Simulation summary

Compound & Space group & Case & Functional & Remark & Result \\
\hline
BaAu$_{2}$O$_{2}$ & I4$_{1}$/amd, No. 141 & neutral hydrogen interstitial (H$_{\mathrm{i}}$), vs. pure elements, 30 atoms/cell & r2SCAN meta-GGA & - & formation energy 0.7 eV \\
TaNbInC & P$\bar{6}$m2, No. 187 & (11$\bar{2}$0) surface, 4.7 Å thick & r2SCAN meta-GGA & - & surface energy 2.3 J/m2 \\
Nb3VN4 & P3m1 & - & DFT-LDA & - & density of states within about 0.4 eV of the Fermi level 0.511 states/eV per atom \\
NdCo2B2 (neodymium cobalt boride) & I4/mmm, tetragonal & - & TM & - & density of states within about 0.2 eV of the Fermi level 1.183 states/eV per atom; spin polarisation near the Fermi level 66.07 %; largest spin moment on one atom 2.989 μB \\
Au$_{4}$In$_{5}$Sn$_{3}$ & Fmm2, No. 42 & neutral indium vacancy (V$_{\mathrm{In}}$) (site 1 of 3), vs. pure elements, 24 atoms/cell & HSE06 hybrid DFT & doubtful: it includes the strain energy of another functional's geometry & formation energy 0.8 eV \\
ZrPdSi & P-62m & (10-10) surface, 22.8 Å film & GGA-PBEsol & - & density of states within about 0.2 eV of the Fermi level 0.528 states/eV per atom \\
Pd$_{9}$AuIn$_{2}$ & P4/mmm, No. 123 & neutral indium vacancy (V$_{\mathrm{In}}$), cell size N$_{atoms}$ = 24 & LAK & - & density of states within about 0.4 eV of the Fermi level 0.856 states/eV per atom \\
Au1 N1 Sr2(11-20) & R3m & slab thickness = 3.8 Å & HSE06 hybrid DFT & - & ionization potential 3.2 eV \\
Rb$_{2}$AgBr$_{3}$Cl & Amm2, No. 38 & neutral rubidium vacancy (V$_{\mathrm{Rb}}$), vs. pure elements, 28 atoms/cell & HSE06 hybrid DFT & doubtful: it includes the strain energy of another functional's geometry & formation energy 4.2 eV \\
MoRhPt & I4mm & (110) surface, 7.7 Å film & HSE06 hybrid DFT & doubtful: it includes the strain energy of another functional's geometry & surface energy 2.7 J/m2 \\
1T-silicon ditelluride & P$\bar{3}$m1, No. 164 & palladium-on-silicon substitution (Pd$_{\mathrm{Si}}$), 1 of 9 replaced & HSE06 hybrid DFT & - & density of states within about 0.4 eV of the Fermi level 0.226 states/eV per atom \\
Ag$_{2}$GaS$_{3}$ & Cc, No. 9 & - & vdW-DF-cx & - & calculated band gap 0.0 eV \\
Ca$_{2}$RuZn$_{3}$ & R$\bar{3}$m, No. 166 & neutral calcium-on-ruthenium antisite (Ca$_{\mathrm{Ru}}$), cell size N$_{atoms}$ = 24 & r2SCAN meta-GGA & - & mean outward shift of the defect site's first shell of neighbours 0.149 Å; largest shift of a host atom 0.158 Å \\
Ni$_{3}$Cu$_{7}$ & C2/m, No. 12 & (100) surface, 12.4 Å thick & r²SCAN+rVV10 & - & work function 4.4 eV \\
Co$_{6}$BSi$_{2}$ & P$\bar{6}$2m, No. 189 & - & PBEsol+DMFT & - & largest lasting moment of a d shell in the paramagnet 0.397 μB; largest instantaneous moment of a d shell 1.446 μB; mass enhancement of the quasiparticles 1.679 \\
YCo$_{2}$Ga$_{2}$ & Cmme, No. 67 & zirconium-on-yttrium substitution (Zr$_{\mathrm{Y}}$), 1 of 6 replaced & MS-B86bl & doubtful: it includes the strain energy of another functional's geometry & substitution energy 0.5 eV \\
HfPt$_{9}$Sn$_{2}$ & P4/mmm, No. 123 & gold-on-platinum substitution (Au$_{\mathrm{Pt}}$) (site 3 of 4), 1 of 36 replaced & r²SCAN+SOC & doubtful: it includes the strain energy of another functional's geometry & substitution energy 0.6 eV \\
Ir$_{8}$Te$_{9}$S$_{3}$ & P1, No. 1 & - & GGA-PBEsol & - & calculated band gap 0.0 eV \\
gamma-titanium aluminide & P4/mmm, No. 123 & silver-on-titanium substitution (Ag$_{\mathrm{Ti}}$), 1 of 16 replaced & GGA-PBEsol & - & substitution energy 0.9 eV \\
AlB2-type tantalum diboride & - & yttrium-on-tantalum substitution (Y$_{\mathrm{Ta}}$), with 4.17% yttrium & GGA-PBEsol & doubtful: the k-mesh, or the interpolation on it, may be too coarse & density of states within about 0.4 eV of the Fermi level 0.297 states/eV per atom \\
CaRuFeSi$_{2}$ & I$\bar{4}$m2, No. 119 & neutral ruthenium vacancy (V$_{\mathrm{Ru}}$), cell size N$_{atoms}$ = 25 & r²SCAN+rVV10 & - & spin polarisation near the Fermi level -30.38 %; net spin moment of the cell 8.722 μB; largest spin moment on one atom 2.225 μB \\
Hf$_{2}$Co$_{2}$In & P4/mbm, No. 127 & - & PET-OMat-S (machine-learned potential) & - & elastic constant C44 65.99 GPa; Poisson's ratio (Hill average) 0.316; longitudinal speed of sound in a polycrystal 4.242 km/s; transverse speed of sound in a polycrystal 2.199 km/s; elastic Debye temperature 286.5 K \\
Ga$_{8}$Te$_{2}$Se$_{5}$S & P1, No. 1 & arsenic-on-tellurium substitution (As$_{\mathrm{Te}}$) (site 2 of 2), 1 of 4 replaced & r²SCAN+D3(BJ) & - & lattice constant a 3.796 Å; lattice constant b 6.580 Å; lattice constant c 16.45 Å; mean distance from the doped site to its 3 nearest neighbours 2.400 Å; change in volume per atom -2.555 % \\
SrMgZnGe$_{2}$ & I$\bar{4}$m2, No. 119 & neutral magnesium vacancy (V$_{\mathrm{Mg}}$), cell size N$_{atoms}$ = 25 & r²SCAN+SOC & - & density of states within about 0.4 eV of the Fermi level 0.224 states/eV per atom \\
SnCr2Te4 & I41/amd & - & MS0 & doubtful: the moment doesn't fit the electron count, so bands are partly filled on this k-mesh & largest spin moment on one atom 3.300 μB \\
Ba$_{3}$IrO$_{7}$ & P4/mbm, No. 127 & (100) surface, 11.6 Å thick & DFT-LDA & doubtful: it includes the strain energy of another functional's geometry & surface energy 0.7 J/m2 \\
Y5S7 & C2/m & neutral S vacancy (site 4 of 4), 36-atom cell, S-rich & DFT-LDA & doubtful: it includes the strain energy of another functional's geometry & formation energy 4.9 eV \\
SnGe5 & P21/m & (010) surface, 8.2 Å film, hydrogen-capped & vdW-DF2 & doubtful: it includes the strain energy of another functional's geometry & surface energy relative to the bulk and H2 molecules 0.451 J/m² \\
HgBiAs & P3m1, No. 156 & - & GGA-PBEsol & - & elastic constant C13 28.75 GPa; elastic constant C33 44.32 GPa; elastic constant C44 17.39 GPa; Poisson's ratio (Hill average) 0.311; longitudinal speed of sound in a polycrystal 2.410 km/s; transverse speed of sound in a polycrystal 1.263 km/s \\
RhPd$_{4}$ & R$\bar{3}$m, No. 166 & (10$\bar{1}$1) surface, 7.1 Å thick & HSE06 hybrid DFT & doubtful: it includes the strain energy of another functional's geometry & surface energy 1.6 J/m2 \\
AuBO$_{2}$ & C2/c, No. 15 & - & r²SCAN+D3(BJ) & - & electron effective mass 0.76 m_e \\
MgMn2F6 & R-3 & - & LDA+U & - & calculated band gap 3.5 eV \\